DFT results

MS-PBEl run on Ta5C3P2 in No. 166 finished: density of states within about 0.2 eV of the Fermi level = 0.264 states/eV per atom